At the r2SCAN molecular dynamics level, the recoil ejection of WCl2 from the surface of initially bare W(110), then modified (added Cl: 4.7 per nm²) (kick along the outward normal to the group WCl2 as a whole with ligands that it shared with its neighbours, which has 10 W-W and 4 Cl-W bonds to the surface and whose W lies 1.83 Å below the highest atom, 0.85 nm² cell at 0 K) (remark: not checked against measurements) shows an estimated outward kinetic energy Ek retained by WCl2 after ejection by a recoil of 17.45 eV of 5.72 eV.